DFT results

Formula & Space group & System & Theory & Remark & Total energy with respect to the P4mm-ordered phase [meV/atom] \\
\hline
ScLuCsCAs & P42mc, no. 105 & - & B3LYP & doubtful: it includes the strain energy of another functional's geometry & 0.496 \\
SnPb3O4 & I4mm, no. 107 & - & SevenNet-l3i5 (machine-learned potential) & doubtful: it includes the strain energy of another functional's geometry & -18.68 \\
Zr2CN & P4/mmm, no. 123 & P4/mmm site ordering, fraction of unlike pairs = 22% & RPBE & doubtful: it includes the strain energy of another functional's geometry & 16.26 \\
In2Mn3Re3C2 & Pmmm, no. 47 & - & r²SCAN & not the ground state; doubtful & -26.07 \\